At the HSE06 on r²SCAN+rVV10 geometries level, a polar o-phase (Pca21) Hf₀.₅Zr₀.₅O₂ (001) film with 6 layers of metal ions and vacuum on both sides (polar axis c, Hf and Zr in alternate planes, at +1.5% biaxial strain, with 1 × (OH⁻ added on the positive face and H⁺ added on the negative face) per 27 Å² cell) (remark: not checked against measurements) shows a surface formation energy (mean of both faces, relative to the equally strained crystal and free H2O at 0 K) of 1.19 J/m^2, an energy relative to the bulk monoclinic (P21/c) phase without strain and free H2O at 0 K of 427.6 meV per cation and a ΔE_bulk of the parent crystal at the same strain vs. the strain-free m-phase (P21/c) of 89.2 meV per cation. According to one-shot HSE06 on r²SCAN+rVV10 orbitals and geometries, a β-Ga₂O₃ film (C2/m phase, (2̄01) orientation, free-standing, 6 cation layers) (indexed on a 12.2 × 3.0 × 5.8 Å cell, 2×1 cell, with 2 × (O replaced by NH) on each face per 45 Å² cell) (remark: not checked against measurements) has a surface formation energy (mean of both faces, relative to the crystal and free NH3 and H2O at 0 K) of 1.23 J/m^2, an energy relative to the bulk β (C2/m) phase and free NH3 and H2O at 0 K of 286.8 meV per cation and a total-energy change per substitution of NH for O on the bare film, with uptake of NH₃ and release of H₂O (negative when energetically favoured) of 0.397 eV. According to PBEsol in Quantum ESPRESSO on r²SCAN+rVV10 geometries, a freestanding anatase (I41/amd) TiO₂ (101) slab with 3 cation layers (clean surface) (remark: not checked against measurements) has a surface formation energy (mean of both faces) of 0.59 J/m^2. According to HSE06 on r²SCAN+rVV10 geometries, an unsupported 3-cation-layer ZrO₂ (110) slab cleaved from the monoclinic P21/c phase (clean surface) (remark: not checked against measurements) has a surface formation energy (mean of both faces) of 1.70 J/m^2, an energy with respect to the bulk monoclinic (P21/c) phase of 1365.1 meV per cation and an absolute difference in E_vac between the top and bottom surfaces of 0.12 eV. According to LDA on r²SCAN+rVV10 geometries, a polar o-phase (Pca21) HfO₂ (101) film with 8 layers of metal ions and vacuum on both sides (P ∥ c, 3 H₂O(ads) per face and 1 H⁺ transferred (+ face → − face) per 36 Å² cell) (remark: not checked against measurements) has a surface formation energy (mean of both faces, relative to the crystal and free H2O at 0 K) of -0.44 J/m^2, a formation energy relative to monoclinic P21/c bulk and gas-phase H₂O at 0 K of -76.5 meV per cation, a bulk energy of the parent phase with respect to monoclinic P21/c bulk of 48.6 meV per cation and a reaction energy ΔE_rxn for H₂O uptake (per cell, bare-film reference, negative if downhill) of -12.025 eV. According to r²SCAN+rVV10//rev-vdW-DF2, the (1 1 0) surface of copper dialuminide (CuAl₂) (I4/mcm) (outer planes as cut: Cu2/Al/Al2/Al at depths of 0.0/0.8/2.1/3.5 Å, axes: 6.0 × 6.0 × 4.9 Å) (remark: not checked against measurements; in this method the crystal is unstable against its neighbouring phases) has a surface formation energy (at mid-range chemical potentials) of 2.31 J/m^2. At the one-shot HSE06 on r²SCAN+rVV10 orbitals and geometries level, a free-standing (11-20) film of 10 cation layers cut from wurtzite (P63mc) ZnO (with 1 NH3 taken up on each face per 29 Å² cell) (remark: not checked against measurements) shows a surface formation energy (mean of both faces, relative to the crystal and free NH3 at 0 K) of 0.38 J/m^2, a relative energy (bulk P63mc wurtzite plus free NH₃ at 0 K set to zero) of 68.4 meV per cation and a total-energy change on adsorption per NH₃ added to the pristine slab (negative if stabilizing) of -1.204 eV. According to r²SCAN+rVV10 on rescaled PBEsol geometries, the (223) surface of CoSi2 (fluorite structure, unreconstructed, terrace ending in a whole Si-Co-Si layer, vicinal to (111), third lowest-energy edge termination in PBEsol at midway chemical potentials, whose least coordinated atom is Co with 4 neighbours, with 1 fewer Si atom per period than the crystal and its terraces would have) (remark: not checked against measurements) has a surface formation energy (chemical potentials midway between the pure elements' limits) of 2.35 J/m^2. According to optB88-vdW//rev-vdW-DF2, the (2 0 1) surface of hafnium monosilicide (HfSi) (Pnma) (outer planes as cut: HfSi/Hf/Hf/HfSi at depths of 0.0/0.6/0.7/1.3 Å, axes: 6.9 × 3.8 × 5.2 Å) (remark: not checked against measurements) has a surface formation energy (at mid-range chemical potentials) of 2.65 J/m^2. According to RPBE//rev-vdW-DF2, the (103) surface of ZrAl3 (I4/mmm) (outer planes as cut: Al/Al/Zr/Al at depths of 0.0/0.4/0.8/1.2 Å, axes: 4.0 × 4.0 × 17.3 Å) (remark: not checked against measurements) has a surface formation energy (at mid-range chemical potentials) of 1.90 J/m^2. At the PBEsol on r²SCAN+rVV10 geometries level, a free-standing (10-10) film of 12 cation layers cut from α (corundum, R-3c) Al2O3 (indexed on a 4.8 × 4.8 × 13.0 Å cell, with 2 H2O taken up on each face per 62 Å² cell) (remark: the same calculation in r2SCAN+rVV10 missed its lab check) shows a surface formation energy (mean of both faces, relative to the crystal and free H2O at 0 K) of 1.22 J/m^2 and a total-energy change on adsorption per H₂O added to the pristine slab (negative if stabilizing) of -2.076 eV. According to PBEsol on r²SCAN+rVV10 geometries, an isolated slab of 6 cation layers cleaved from bulk rutile GeO₂ (P42/mnm) along the (101) plane (2×1 slab, coverage of 1 NH₃ per 46 Å² on each face) (remark: not checked against measurements) has a surface formation energy (mean of both faces, relative to the crystal and free NH3 at 0 K) of 1.02 J/m^2, an energy above the bulk rutile polymorph (P42/mnm) plus free NH₃ at 0 K of 244.9 meV per cation and a total-energy change on adsorption per NH₃ added to the pristine slab (negative if stabilizing) of -1.709 eV. At the optB88-vdW//rev-vdW-DF2 level, the (1 1 0) surface of zirconium disilicide (ZrSi₂) (Cmcm) (outer planes as cut: Si/Si/Si/Zr at depths of 0.0/0.4/1.1/1.6 Å, axes: 3.7 × 14.8 × 3.7 Å) (remark: not checked against measurements) shows a surface formation energy (at mid-range chemical potentials) of 1.70 J/m^2. According to rev-vdW-DF2, the (0 1 1) surface of platinum silicide (PtSi) (Pnma) (outer planes as cut: Si2/Pt2/Pt2/Si2 at depths of 0.0/0.9/1.2/2.1 Å, axes: 5.7 × 3.6 × 6.0 Å) (remark: not checked against measurements) has a surface formation energy of 1.33 J/m^2. According to LDA on rescaled PBEsol geometries, the (2 2 3) surface of nickel disilicide (NiSi₂) (fluorite structure, unreconstructed, terrace ending in a whole Si-Ni-Si layer, vicinal to (111), lowest-energy edge termination in PBEsol at midway chemical potentials, whose least coordinated atom is Si with 5 neighbours, stoichiometric) (remark: not checked against measurements) has a surface formation energy of 1.47 J/m^2. According to optB88-vdW//rev-vdW-DF2, the (2 2 1) surface of platinum dialuminide (PtAl₂) (Fm3̄m) (outer planes as cut: Pt/Al2/Pt/Al2 at depths of 0.0/0.5/1.0/1.5 Å) (remark: not checked against measurements) has a surface formation energy (at mid-range chemical potentials) of 1.63 J/m^2. According to rev-vdW-DF2, the (101̄2) surface of vanadium disilicide (VSi₂) (P6₂22) (outer planes as cut: Si/Si2/Si/Si at depths of 0.0/0.4/0.9/1.2 Å) (remark: not checked against measurements) has a surface formation energy (at mid-range chemical potentials) of 2.27 J/m^2, a surface formation energy (Si-poor limit) of 2.37 J/m^2 and a surface formation energy (Si-rich limit) of 2.16 J/m^2. According to optB88-vdW//rev-vdW-DF2, a Mo₃Al(2 1 0) slab (Pm3̄n) (outer planes as cut: Mo/Al/Mo/AlMo4 at depths of 0.0/0.6/1.1/1.7 Å) (remark: not checked against measurements) has a surface formation energy (at mid-range chemical potentials) of 2.87 J/m^2.